Simulation summary

Crystal & Space group & Functional & Atomic volume [Å3/atom] \\
\hline
WMoNiP3 & C2/m & r2SCAN & 14.0 \\
Pt$_{7}$Ni$_{3}$ & C2/m, No. 12 & r2SCAN & 14.1 \\